Calculations on a surface Hf atom (bonded to 4 F and O, and to O and C of the adsorbate; 0.2 Å below the adsorbate-free surface's top heavy atom) beside intact adsorbed AlMe2(OiPr) on fluorinated ($\bar{1}$11) surface of monoclinic HfO$_2$ with 18.3 F atoms per nm² (surface coverage 0.76 nm⁻²) with r2SCAN+rVV10 (remark: the surface is metastable, as it has a lower form; a bond of the surface opens) yield a shortest bond length Hf-F of 1.89 Å, a longest bond length Hf-F of 2.21 Å, a bond length Hf-O of 2.04 Å, a bond length Hf-O (to the adsorbate) of 2.03 Å and a bond length Hf-C (to the adsorbate) of 2.85 Å.